Calculated properties

Formula; Case; Theory; Remark; Result
exchange reaction SiH₂Cl₂(g) + AlI₃(g) → SiHCl₂I(g) + AlHI₂(g); -; transition-state theory with Eckart tunneling on ωB97M-V//ωB97X-D3(BJ); not checked against measurements; "log10 of the rate constant in cm³ molecule⁻¹ s⁻¹ (100 °C, high-pressure limit) -26.2; log10 of the rate constant in cm³ molecule⁻¹ s⁻¹ (200 °C, high-pressure limit) -24.0; log10 of the rate constant in cm³ molecule⁻¹ s⁻¹ (300 °C, high-pressure limit) -22.4; log10 of the rate constant in cm³ molecule⁻¹ s⁻¹ (400 °C, high-pressure limit) -21.4"
gas-phase ligand exchange Ir(acac)(CO)2 + AlCl3 → IrCl(CO)2 + Al(acac)Cl2; acac: acetylacetonate; transition-state theory with Eckart tunneling on PBE0-D3(BJ)//ωB97X-D3(BJ); "not checked against measurements; in ωB97M-V at 300 °C it's limited by collisions, so only an upper bound; overstated, as the saddle lies below the reactants"; "log10 of the rate constant in cm³ molecule⁻¹ s⁻¹ (100 °C, high-pressure limit) -9.6; log10 of the rate constant in cm³ molecule⁻¹ s⁻¹ (200 °C, high-pressure limit) -9.6; log10 of the rate constant in cm³ molecule⁻¹ s⁻¹ (300 °C, high-pressure limit) -9.6; log10 of the rate constant in cm³ molecule⁻¹ s⁻¹ (400 °C, high-pressure limit) -9.7"
exchange reaction MoF₆(g) + TiCl₄(g) → MoClF₅(g) + TiCl₃F(g); -; transition-state theory with Eckart tunneling on PW6B95-D3(BJ)//ωB97X-D3(BJ) (ωB97X-V for some structures); not checked against measurements; "log10 of the rate constant in cm³ molecule⁻¹ s⁻¹ (100 °C, high-pressure limit) -20.3; log10 of the rate constant in cm³ molecule⁻¹ s⁻¹ (200 °C, high-pressure limit) -19.1; log10 of the rate constant in cm³ molecule⁻¹ s⁻¹ (300 °C, high-pressure limit) -18.3; log10 of the rate constant in cm³ molecule⁻¹ s⁻¹ (400 °C, high-pressure limit) -17.7"
gas-phase reaction WCl5 + B(OH)(OSiH3)2 → W(OB(OSiH3)2)Cl4 + HCl; "second reactant: a molecular model of boron's hydroxyl; surface modeled: silica"; transition-state theory with Eckart tunneling on PW6B95-D3(BJ)//ωB97X-D3(BJ); "not checked against measurements; strong spin-orbit coupling is left out"; "log10 of the rate constant in cm³ molecule⁻¹ s⁻¹ (100 °C, high-pressure limit) -17.9; log10 of the rate constant in cm³ molecule⁻¹ s⁻¹ (200 °C, high-pressure limit) -17.4; log10 of the rate constant in cm³ molecule⁻¹ s⁻¹ (300 °C, high-pressure limit) -17.1; log10 of the rate constant in cm³ molecule⁻¹ s⁻¹ (400 °C, high-pressure limit) -16.8"
the gas-phase reaction HN(CH3)2 + cyclo[OSiH2OSiH2] → CH3N(CH3)SiH2OSiH2OH; "second reactant: a molecular model of a siloxane ring of two Si; surface modeled: silica"; transition-state theory with Eckart tunneling on ωB97M-V//ωB97X-D3(BJ); "not checked against measurements; overstated, as the saddle lies below the reactants"; "log10 of the rate constant in cm³ molecule⁻¹ s⁻¹ (100 °C, high-pressure limit) -15.5; log10 of the rate constant in cm³ molecule⁻¹ s⁻¹ (200 °C, high-pressure limit) -15.2; log10 of the rate constant in cm³ molecule⁻¹ s⁻¹ (300 °C, high-pressure limit) -15.0; log10 of the rate constant in cm³ molecule⁻¹ s⁻¹ (400 °C, high-pressure limit) -14.9"
protolysis reaction MoF₆(g) + (CH₃)₃CNH₂(g) → Mo((CH₃)₃CNH)F₅(g) + HF(g); -; transition-state theory with Eckart tunneling on ωB97M-V//ωB97X-D3(BJ); this method missed its lab check on rates; "log10 of the rate constant in cm³ molecule⁻¹ s⁻¹ (100 °C, high-pressure limit) -24.2; log10 of the rate constant in cm³ molecule⁻¹ s⁻¹ (200 °C, high-pressure limit) -22.3; log10 of the rate constant in cm³ molecule⁻¹ s⁻¹ (300 °C, high-pressure limit) -21.0; log10 of the rate constant in cm³ molecule⁻¹ s⁻¹ (400 °C, high-pressure limit) -20.1"
gas-phase reaction MoO2Br2 + Si(OH)(OSiH3)3 → MoO(OSi(OSiH3)3)(OH)Br2; "second reactant: a molecular model of a lone silanol; surface modeled: silica"; transition-state theory with Eckart tunneling on ωB97M-V//ωB97X-D3(BJ); not checked against measurements; "log10 of the rate constant in cm³ molecule⁻¹ s⁻¹ (100 °C, high-pressure limit) -26.4; log10 of the rate constant in cm³ molecule⁻¹ s⁻¹ (200 °C, high-pressure limit) -24.7; log10 of the rate constant in cm³ molecule⁻¹ s⁻¹ (300 °C, high-pressure limit) -23.5; log10 of the rate constant in cm³ molecule⁻¹ s⁻¹ (400 °C, high-pressure limit) -22.6"
gas-phase reaction CoCp(CO) + HOSiH2OSiH2OH → CoH(OSiH2OSiH2OH)Cp(CO); "second reactant: a molecular model of a pair of neighbouring silanols; surface modeled: silica"; transition-state theory with Eckart tunneling on r2SCAN-D4//ωB97X-D3(BJ); "not checked against measurements; a proton relay through the neighboring OH wasn't searched, and can be far lower; needs a change of spin, so may be far slower"; "log10 of the rate constant in cm³ molecule⁻¹ s⁻¹ (100 °C, singlet path, high-pressure limit) -21.1; log10 of the rate constant in cm³ molecule⁻¹ s⁻¹ (200 °C, singlet path, high-pressure limit) -20.3; log10 of the rate constant in cm³ molecule⁻¹ s⁻¹ (300 °C, singlet path, high-pressure limit) -19.8; log10 of the rate constant in cm³ molecule⁻¹ s⁻¹ (400 °C, singlet path, high-pressure limit) -19.4"
the gas-phase reaction MoCl5 + cyclo[OSiH2OSiH2OSiH2] → Mo(OSiH2OSiH2OSiH2Cl)Cl4; "second reactant: a molecular model of a siloxane ring of three Si; surface modeled: silica"; transition-state theory with Eckart tunneling on PBE0-D3(BJ)//ωB97X-D3(BJ); not checked against measurements; "log10 of the rate constant in cm³ molecule⁻¹ s⁻¹ (100 °C, high-pressure limit) -22.5; log10 of the rate constant in cm³ molecule⁻¹ s⁻¹ (200 °C, high-pressure limit) -21.0; log10 of the rate constant in cm³ molecule⁻¹ s⁻¹ (300 °C, high-pressure limit) -20.0; log10 of the rate constant in cm³ molecule⁻¹ s⁻¹ (400 °C, high-pressure limit) -19.3"
gas-phase silylation CoCp2 + SiH4 → Co(SiH3)Cp + CpH; -; transition-state theory with Eckart tunneling on PW6B95-D3(BJ)//ωB97X-D3(BJ); "not checked against measurements; part of the path wasn't followed, so the barrier may be higher; needs a change of spin, so may be far slower"; "log10 of the rate constant in cm³ molecule⁻¹ s⁻¹ (100 °C, doublet path, high-pressure limit) -31.8; log10 of the rate constant in cm³ molecule⁻¹ s⁻¹ (200 °C, doublet path, high-pressure limit) -27.8; log10 of the rate constant in cm³ molecule⁻¹ s⁻¹ (300 °C, doublet path, high-pressure limit) -25.2; log10 of the rate constant in cm³ molecule⁻¹ s⁻¹ (400 °C, doublet path, high-pressure limit) -23.3"
gas-phase reaction Ir(CH₂CHCH₂)(CO)₃ + HCOOH → Ir(HCOO)(CO)₃ + CH₃CHCH₂; -; transition-state theory with Eckart tunneling on PW6B95-D3(BJ)//ωB97X-D3(BJ); the same calculation in ωB97M-V missed its lab check on rates; "log10 of the rate constant in cm³ molecule⁻¹ s⁻¹ (100 °C, high-pressure limit) -28.3; log10 of the rate constant in cm³ molecule⁻¹ s⁻¹ (200 °C, high-pressure limit) -25.4; log10 of the rate constant in cm³ molecule⁻¹ s⁻¹ (300 °C, high-pressure limit) -23.5; log10 of the rate constant in cm³ molecule⁻¹ s⁻¹ (400 °C, high-pressure limit) -22.1"
the gas-phase reaction MoO2Br2 + cyclo[OSiH2OSiH2OSiH2OSiH2] → MoO2(OSiH2OSiH2OSiH2OSiH2Br)Br; "second reactant: a molecular model of a siloxane ring of four Si; surface modeled: silica"; transition-state theory with Eckart tunneling on ωB97M-V//ωB97X-D3(BJ); not checked against measurements; "log10 of the rate constant in cm³ molecule⁻¹ s⁻¹ (100 °C, high-pressure limit) -29.3; log10 of the rate constant in cm³ molecule⁻¹ s⁻¹ (200 °C, high-pressure limit) -26.6; log10 of the rate constant in cm³ molecule⁻¹ s⁻¹ (300 °C, high-pressure limit) -24.7; log10 of the rate constant in cm³ molecule⁻¹ s⁻¹ (400 °C, high-pressure limit) -23.4"
gas-phase oxidative addition of CH₄ to Ru(CO)₄ to form RuH(CH₃)(CO)₄; -; transition-state theory with Eckart tunneling on CCSD(T)//ωB97X-D3(BJ); "the same calculation in ωB97M-V missed its lab check on rates; may be far slower at low pressure; its basis overbinds saddles with such heavy atoms, so the barrier is probably too low"; "log10 of the rate constant in cm³ molecule⁻¹ s⁻¹ (100 °C, high-pressure limit) -20.4; log10 of the rate constant in cm³ molecule⁻¹ s⁻¹ (200 °C, high-pressure limit) -18.9; log10 of the rate constant in cm³ molecule⁻¹ s⁻¹ (300 °C, high-pressure limit) -17.8; log10 of the rate constant in cm³ molecule⁻¹ s⁻¹ (400 °C, high-pressure limit) -17.0"
the gas-phase abstraction WOCl4 + H → WOCl3 + HCl; -; transition-state theory with Eckart tunneling on CCSD(T)//ωB97X-D3(BJ); "not checked against measurements; strong spin-orbit coupling is left out; its basis overbinds saddles with such heavy atoms, so the barrier is probably too low"; "log10 of the rate constant in cm³ molecule⁻¹ s⁻¹ (100 °C, high-pressure limit) -11.9; log10 of the rate constant in cm³ molecule⁻¹ s⁻¹ (200 °C, high-pressure limit) -11.4; log10 of the rate constant in cm³ molecule⁻¹ s⁻¹ (300 °C, high-pressure limit) -11.1; log10 of the rate constant in cm³ molecule⁻¹ s⁻¹ (400 °C, high-pressure limit) -10.9"
the gas-phase protolysis Pt(CH3)2(cod) + HCl → Pt(CH3)(cod)Cl + CH4; cod: 1,5-cyclooctadiene; transition-state theory with Eckart tunneling on ωB97M-V//ωB97X-D3(BJ); this method missed its lab check on rates; "log10 of the rate constant in cm³ molecule⁻¹ s⁻¹ (100 °C, high-pressure limit) -20.2; log10 of the rate constant in cm³ molecule⁻¹ s⁻¹ (200 °C, high-pressure limit) -18.9; log10 of the rate constant in cm³ molecule⁻¹ s⁻¹ (300 °C, high-pressure limit) -17.9; log10 of the rate constant in cm³ molecule⁻¹ s⁻¹ (400 °C, high-pressure limit) -17.3"
the gas-phase ligand exchange PtCl2(CO)2 + BH3 → PtHCl(CO)2 + BH2Cl; -; transition-state theory with Eckart tunneling on r2SCAN-D4//ωB97X-D3(BJ); "not checked against measurements; overstated, as the saddle lies below the reactants"; "log10 of the rate constant in cm³ molecule⁻¹ s⁻¹ (100 °C, high-pressure limit) -10.2; log10 of the rate constant in cm³ molecule⁻¹ s⁻¹ (200 °C, high-pressure limit) -10.9; log10 of the rate constant in cm³ molecule⁻¹ s⁻¹ (300 °C, high-pressure limit) -11.3; log10 of the rate constant in cm³ molecule⁻¹ s⁻¹ (400 °C, high-pressure limit) -11.5"
gas-phase reaction HCl + SiH3OSiOSiH3 → SiHCl(OSiH3)2; "second reactant: a molecular model of a twofold Si, which is a silylene; surface modeled: silica"; transition-state theory with Eckart tunneling on r2SCAN-D4//ωB97X-D3(BJ); not checked against measurements; "log10 of the rate constant in cm³ molecule⁻¹ s⁻¹ (100 °C, high-pressure limit) -14.6; log10 of the rate constant in cm³ molecule⁻¹ s⁻¹ (200 °C, high-pressure limit) -14.3; log10 of the rate constant in cm³ molecule⁻¹ s⁻¹ (300 °C, high-pressure limit) -14.1; log10 of the rate constant in cm³ molecule⁻¹ s⁻¹ (400 °C, high-pressure limit) -13.9"
the gas-phase protolysis Ru(C2H5)Cp(CO)2 + N2H4 → Ru(NH2NH)Cp(CO)2 + C2H6; -; transition-state theory with Eckart tunneling on PBE0-D3(BJ)//ωB97X-D3(BJ); the same calculation in ωB97M-V missed its lab check on rates; "log10 of the rate constant in cm³ molecule⁻¹ s⁻¹ (100 °C, high-pressure limit) -43.2; log10 of the rate constant in cm³ molecule⁻¹ s⁻¹ (200 °C, high-pressure limit) -37.4; log10 of the rate constant in cm³ molecule⁻¹ s⁻¹ (300 °C, high-pressure limit) -33.5; log10 of the rate constant in cm³ molecule⁻¹ s⁻¹ (400 °C, high-pressure limit) -30.7"
gas-phase protolysis MoH2Cp2 + N2H4 → MoH(NH2NH)Cp2 + H2; -; transition-state theory with Eckart tunneling on PBE0-D3(BJ)//ωB97X-D3(BJ); "the same calculation in ωB97M-V missed its lab check on rates; one step's saddle wasn't found in DFT"; "log10 of the rate constant in cm³ molecule⁻¹ s⁻¹ (100 °C, high-pressure limit) -50.4; log10 of the rate constant in cm³ molecule⁻¹ s⁻¹ (200 °C, high-pressure limit) -42.8; log10 of the rate constant in cm³ molecule⁻¹ s⁻¹ (300 °C, high-pressure limit) -37.8; log10 of the rate constant in cm³ molecule⁻¹ s⁻¹ (400 °C, high-pressure limit) -34.3"
exchange reaction MoOF₄(g) + SiH₂Cl₂(g) → MoH(O)F₃(g) + SiHCl₂F(g); -; transition-state theory with Eckart tunneling on ωB97M-V//ωB97X-D3(BJ); not checked against measurements; "log10 of the rate constant in cm³ molecule⁻¹ s⁻¹ (100 °C, high-pressure limit) -25.4; log10 of the rate constant in cm³ molecule⁻¹ s⁻¹ (200 °C, high-pressure limit) -23.1; log10 of the rate constant in cm³ molecule⁻¹ s⁻¹ (300 °C, high-pressure limit) -21.7; log10 of the rate constant in cm³ molecule⁻¹ s⁻¹ (400 °C, high-pressure limit) -20.6"
gas-phase reaction HfCpCl3 + cyclo[OSiH2OSiH2OSiH2OSiH2] → Hf(OSiH2OSiH2OSiH2OSiH2Cl)CpCl2; "second reactant: a molecular model of a siloxane ring of four Si; surface modeled: silica"; transition-state theory with Eckart tunneling on ωB97M-V//ωB97X-D3(BJ); "not checked against measurements; part of the path wasn't followed, so the barrier may be higher"; "log10 of the rate constant in cm³ molecule⁻¹ s⁻¹ (100 °C, high-pressure limit) -25.5; log10 of the rate constant in cm³ molecule⁻¹ s⁻¹ (200 °C, high-pressure limit) -23.7; log10 of the rate constant in cm³ molecule⁻¹ s⁻¹ (300 °C, high-pressure limit) -22.5; log10 of the rate constant in cm³ molecule⁻¹ s⁻¹ (400 °C, high-pressure limit) -21.7"
gas-phase silylation Cu(P(CH3)3)(acac) + SiH4 → Cu(P(CH3)3)(SiH3) + Hacac; Hacac: acetylacetone (enol), acac: acetylacetonate; transition-state theory with Eckart tunneling on PBE0-D3(BJ)//ωB97X-D3(BJ); not checked against measurements; "log10 of the rate constant in cm³ molecule⁻¹ s⁻¹ (100 °C, high-pressure limit) -26.0; log10 of the rate constant in cm³ molecule⁻¹ s⁻¹ (200 °C, high-pressure limit) -23.4; log10 of the rate constant in cm³ molecule⁻¹ s⁻¹ (300 °C, high-pressure limit) -21.6; log10 of the rate constant in cm³ molecule⁻¹ s⁻¹ (400 °C, high-pressure limit) -20.3"
the gas-phase protolysis Al(CH3)2Cl + HI → Al(CH3)ClI + CH4; -; transition-state theory with Eckart tunneling on r2SCAN-D4//ωB97X-D3(BJ); the same calculation in ωB97M-V missed its lab check on rates; "log10 of the rate constant in cm³ molecule⁻¹ s⁻¹ (100 °C, high-pressure limit) -13.1; log10 of the rate constant in cm³ molecule⁻¹ s⁻¹ (200 °C, high-pressure limit) -13.1; log10 of the rate constant in cm³ molecule⁻¹ s⁻¹ (300 °C, high-pressure limit) -13.0; log10 of the rate constant in cm³ molecule⁻¹ s⁻¹ (400 °C, high-pressure limit) -13.0"
gas-phase reaction SiCl(CH3)3 + SiF(OH)(OSiH3)2 → Si(CH3)3(OSiF(OSiH3)2) + HCl; "second reactant: a molecular model of a silanol beside a fluoride; surface modeled: silica"; transition-state theory with Eckart tunneling on ωB97M-V//ωB97X-D3(BJ); not checked against measurements; "log10 of the rate constant in cm³ molecule⁻¹ s⁻¹ (100 °C, high-pressure limit) -31.8; log10 of the rate constant in cm³ molecule⁻¹ s⁻¹ (200 °C, high-pressure limit) -28.6; log10 of the rate constant in cm³ molecule⁻¹ s⁻¹ (300 °C, high-pressure limit) -26.5; log10 of the rate constant in cm³ molecule⁻¹ s⁻¹ (400 °C, high-pressure limit) -25.0"